Simulation summary

YAgTe2 [P212121]
functional: DFT-PBEsol
remark: without LO-TO splitting
top zone-centre optical mode: 186 cm-1

Cs3NaW2O8 [P-3m1]
functional: DFT (r2SCAN)
remark: doubtful
harmonic average of the effective mass of holes over crystal directions: 4.168 mₑ

Sr3In2O5Se [P4/mmm]
functional: hybrid DFT (HSE06)
mean atomic volume: 17.4 Å^3/atom

NaAgCd4Ga2Se8 [Pm]
functional: hybrid DFT (HSE06)
mean atomic volume: 27.6 Å^3/atom